Simulation summary

Within B2GP-PLYP-D3(BJ)//ωB97X-D3(BJ), the gas-phase ion-pair formation e⁻ + GeMe3(dmae) → GeMe3⁻ + dmae⁺ (rearranged) + e⁻ (dmae: 2-dimethylaminoethoxo) (remark: not checked against measurements) is found to have a thermochemical threshold at 0 K of 7.70 eV.
The added Ru atom (originally bonded to 3 Ru) carrying 2 Cl and 1 CO on Ru(0001) with an adatom (simulation cell with a 1.57 nm² cross-section parallel to the surface) was studied in r2SCAN+rVV10 (remark: a state may be metastable), where its Bader net atomic charge (NAC) of Ru equals 0.59 e, its total Bader charge of the ligands equals -1.70 e, its outward atomic displacement of Ru equals 0.34 Å, its bond length from the Ru atom to its nearest bonded surface atom equals 2.47 Å and its number of unbroken bonds between the Ru atom and the surface equals 3.
a Pca2_1 Hf₀.₅Zr₀.₅O₂ (111) slab in vacuum (5 cation layers) (polar axis c, Hf and Zr in alternate planes, at -3% biaxial strain, bare, faces named by its polarization as cut) was studied in r2SCAN+rVV10 (remark: not checked against measurements; the film left that phase as it relaxed, and what it became depends on the search), where its (E_slab − N·E_bulk)/(2A), with E_bulk at the same strain as the slab equals 1.346 J/m², its energy above the unstrained bulk P21/c phase equals 479.9 meV per cation and its vacuum level (VL) offset of the +P face with respect to the −P face equals 0.37 eV.
Within ωB97X-D3(BJ), gaseous [(TaCl5)2]⁺ (doublet, cation of: tantalum pentachloride dimer) is found to have a R_Ta–Ta of 3.858 Å and a minimum Ta-Cl distance of 2.229 Å.